First-principles data

LDA predicts that cubic zinc-blende GaN with 8.33% of the cations substituted by Be and 8.33% by Ge (σ = 0, single SQS configuration, Ga$_{40}$Be$_4$Ge$_4$N$_{48}$) (remark: not checked against measurements) has an a of 4.411 Å.